Computed values

sodium rhodium fluoride (NaRhF6) (R-3, no. 148) by SevenNet-l3i5 (machine-learned potential) => min. optical phonon freq. at Γ (imag. as negative) 71.86 cm^-1
Fe-Ga compound Fe5Ga (P4/mmm, no. 123), fixed Fe5Si cell by r²SCAN+SOC => net magnetic moment μ 2.09 μ_B/atom
scandium iron zinc germanide (Sc2FeZn4Ge2) (I4/mmm, no. 139), fixed Sc2FeAl4Ge2 cell by DFT (PBEsol) => elastic tensor component C13 73.71 GPa, elastic tensor component C33 145.7 GPa, elastic tensor component C44 41.76 GPa, maximum spin magnetic moment on a single atom 2.146 μB, Poisson's ratio (Hill) 0.296, polycrystalline longitudinal sound velocity 4.867 km s⁻¹
indium bismuth telluride (InBi2Te4) (R-3m, no. 166), R-3m ordered phase, 20% dissimilar pairs by r²SCAN+D3(BJ) => theoretical density 7.399 g/cm³, ⟨d_NN⟩ 3.046 angstrom, cell length a 4.358 angstrom, cell parameter along the c axis 85.40 angstrom
GdZn2SiGe (P4/nmm, no. 129) by MACE-MPA-0 (machine-learned potential) => formation energy -0.37 eV per atom
Fe-Ga compound Fe3Ga (Immm, no. 71) by TASK => net magnetic moment μ 1.97 μ_B/atom
Sr-Mg-La compound Sr4Mg5La (P4/mmm, no. 123) by r2SCAN meta-GGA => D(E) averaged from about 0.2 eV below to about 0.2 eV above E_F 0.930 states/eV per atom
MgHg3Se2Te2 (Cmm2, no. 35) by r2SCAN meta-GGA => median ħω of optical transitions 3.062 eV
lithium barium copper oxide (LiBa2CuO4) (P4/mmm, no. 123) by MACE-MPA-0 (machine-learned potential) => bulk modulus B_0 79 GPa
Ag2TcFCl5 (I4mm, no. 107) by DFT (PBEsol) => cell volume per atom 22.8 Å3/atom
BaSr2FeO5 (Immm), no spin by r2SCAN meta-GGA => cell volume per atom 14.2 Å3/atom
hafnium vanadium carbide (HfV2C2) (C2, no. 5) by DFT (PBEsol) => D(E) averaged from about 0.4 eV below to about 0.4 eV above E_F 0.551 states/eV per atom, ΔE vs. Immm order 147.4 meV/atom
hafnium molybdenum tin sulfide (HfMo2SnS8) (P2/m, no. 10), P = 4 GPa by DFT-LDA => cell volume per atom 17.5 Å3/atom
TlGaSeTe (R3m) by PET-OMAD-S+D3(BJ) (machine-learned potential) => elastic tensor component C44 14.61 GPa, Poisson's ratio (Hill) 0.291
Cd4SnSiO8 (P2/m, no. 10) by DFT (PBEsol) => conduction-band effective mass 0.16 m_e
Ti2Ru4Ni2B (I4/mmm) by r2SCAN meta-GGA => min. optical phonon freq. at Γ (imag. as negative) 90.50 cm^-1